Calculated properties

1. Hf3Zr3GaBi2 (space group P-62m): r²SCAN absorptive part of the interband relative permittivity at 0.5 eV 31, absorptive part of the interband relative permittivity at 0.75 eV 36, absorptive part of the interband relative permittivity at 1 eV 35, absorptive part of the interband relative permittivity at 1.25 eV 35, absorptive part of the interband relative permittivity at 1.5 eV 29, absorptive part of the interband relative permittivity at 2 eV 24
2. TiLa₂BaO₅ (space group Immm): HSE06 largest magnitude of the magnetisation integrated over one Ti-centred atomic sphere 0.60 μ_B
3. Al₃NiCa (space group P2₁/m): r²SCAN Re ε_r at 633 nm wavelength -4.1, imaginary permittivity ε″ at 633 nm 18
4. titanium(IV) fluoride (space group C2/c): r²SCAN+rVV10 m_e* 24.00 mₑ
5. Fe₂RbCl₆ (space group C2): HSE06 computed E_g 1.74 eV
6. Ba2ScSb2 (space group Ibam): r²SCAN+rVV10 Bader volume averaged over Ba sites 32.3 Å^3, Bader volume averaged over Sc sites 14.2 Å^3, Bader volume averaged over Sb sites 56.0 Å^3
7. Hg₆TlSe₄Br₅ (space group I4/m): r²SCAN+rVV10 hole effective mass in the ab plane 1.5 mₑ, hole effective mass along the c axis 1.2 mₑ
8. ZrTi5Ru6 (space group Immm): r²SCAN volume-normalized absorption cross section of a small nanosphere in water (400–700 nm) 6.9 μm²/μm³, volume-normalized absorption cross section of a small nanosphere in water (700–1350 nm) 3.1 μm²/μm³
9. Sn₄AgNi₃Y₂ (space group P4̄m2): r²SCAN Fermi-level DOS projected onto Y 4d orbitals (per eV per Y atom) 0.58, Fermi-level DOS projected onto Ni 3d orbitals (per eV per Ni atom) 0.47, Fermi-level DOS projected onto Ag 4d orbitals (per eV per Ag atom) 0.066, Fermi-level DOS projected onto Sn 5s orbitals (per eV per Sn atom) 0.034, Fermi-level DOS projected onto Sn 5p orbitals (per eV per Sn atom) 0.28
10. WVZr (space group Imma): r²SCAN V_zz(Zr) -2.07 ×10²¹ V/m², EFG asymmetry parameter η at the Zr site 0.97, Zr NQCC (absolute value) 8.81 MHz, highest NQR transition frequency for Zr 2.34 MHz, V_zz(V) -2.31 ×10²¹ V/m², EFG asymmetry parameter η at the V site 0.10
11. IrNiFe₂ (space group I4/mmm): r²SCAN Fermi-level DOS projected onto Fe 3d orbitals (per eV per Fe atom) 0.61, Fermi-level DOS projected onto Ni 3d orbitals (per eV per Ni atom) 0.44, Fermi-level DOS projected onto Ir 5d orbitals (per eV per Ir atom) 0.44
12. BiMg2FeO6 (space group R3): r²SCAN+U density-of-states mass of conduction electrons 0.51 mₑ, conduction band effective density of states N_c at 300 K 9.1e+18 cm^-3, ΔE to next CB (same spin) 0.53 eV, effective mass of a hole (m*_h) 3.6 mₑ, hole DOS effective mass 5.3 mₑ, VB effective density of states at 300 K 3.1e+20 cm^-3